| Compound | Space group | Theory | Calculated direct band gap [eV] |
|---|---|---|---|
| Li1 Na1 S4 V2 | P-3m1 | HSE12 | 0.976 |